First-principles data

gas-phase reaction CH3CH(CH3)NCH2 → CH3CHNCH2 + CH3
functional: RPBE//PBE0-D3(BJ)
remark: not checked against measurements
reaction enthalpy at 298 K: 260.8 kJ/mol

gas-phase reaction Ru(EtCp)2 + Si(OH)(NH2)3 → Ru(OSi(NH2)3)(EtCp) + EtCpH, second reactant: a molecular model of a silanol on nitride; surface modeled: silicon nitride; EtCpH: 1-ethylcyclopentadiene
functional: PBE0-D3(BJ)//ωB97X-D3(BJ)
remark: not checked against measurements; the new group bends back onto the metal, which a surface may not allow
reaction enthalpy at 298 K: 201.1 kJ/mol

the gas-phase reaction NbCp(CO)4 → Nb(CO)4 + Cp
functional: r2SCAN-D4//PBE0-D3(BJ)
remark: not checked against measurements
reaction enthalpy at 298 K: 436.9 kJ/mol

gas-phase reaction PH3 + HF → PH2F + H2
functional: r2SCAN-D4//PBE0-D3(BJ)
reaction enthalpy at 298 K: 10.5 kJ/mol

the gas-phase reaction ScCl3 → ScCl2 + Cl
functional: r2SCAN-D4//PBE0-D3(BJ)
remark: not checked against measurements
reaction enthalpy at 298 K: 503.3 kJ/mol

gas-phase protolysis CoCp(CO)2 + CH3OH → Co(CH3O)(CO)2 + CpH
functional: PBE0-D3(BJ)//ωB97X-D3(BJ)
remark: the same calculation in ωB97M-V missed its lab check on transition metals' reaction enthalpies
reaction enthalpy at 298 K: 139.2 kJ/mol

vapor-phase ligand metathesis of HfI4 with Al(CH3)2Cl giving HfClI3 and Al(CH3)2I
functional: r2SCAN-D4//ωB97X-D3(BJ)
remark: not checked against measurements
reaction enthalpy at 298 K: -3.6 kJ/mol

gas-phase reaction Ru(dmpd)2 → Ru(CH3C(CH2)CHC(CH2)CH2)(dmpd) + H, dmpd: 2,4-dimethylpentadienyl
functional: r2SCAN-D4//PBE0-D3(BJ)
remark: not checked against measurements
reaction enthalpy at 298 K: 364.6 kJ/mol

gas-phase reaction AlHMe2 → AlMe + CH4
functional: ωB97M-V//PBE0-D3(BJ)
remark: not checked against measurements
reaction enthalpy at 298 K: 100.4 kJ/mol
Gibbs energy of reaction at 298 K and 1 bar: 68 kJ/mol
Gibbs energy of reaction at 500 K and 1 bar: 44 kJ/mol
Gibbs energy of reaction at 700 K and 1 bar: 21 kJ/mol

the gas-phase reaction CH3Cl → CH3 + Cl
functional: r2SCAN-D4//PBE0-D3(BJ)
reaction enthalpy at 298 K: 334.4 kJ/mol

vapor-phase ligand metathesis of MoF5 with Al(CH3)3 giving Mo(CH3)F4 and Al(CH3)2F
functional: CCSD(T)//ωB97X-D3(BJ)
remark: not checked against measurements
reaction enthalpy at 298 K: -133.1 kJ/mol

gas-phase reaction Sc(OEt)3 + H2O → Sc(OH)(OEt)2 + EtOH
functional: ωB97M(2)//PBE0-D3(BJ)
remark: not checked against measurements
reaction enthalpy at 298 K: 9.0 kJ/mol